First-principles data

| formula | space group | functional | calculated band gap [eV] |
|---|---|---|---|
| double perovskite Cs2BiCuCl6 | Fm-3m, cubic | DD-r2SCANH with spin-orbit coupling | 2.22 |